First-principles data

r²SCAN run on α-aluminum(III) oxide (R-3c), ruthenium-for-aluminum substitution (Ru_Al), net spin 1 μB at charge -4 and 0 μB at charge -5 (remark: one charge is never the lowest (negative U); an unsure charge correction; such barriers missed their lab check, and real ones can be far lower) finished: classical barrier to electron trapping by the defect in charge state -4, from configuration-coordinate curves = 0.16 eV, Eb (Marcus), electron capture, q = -4 = 0.16 eV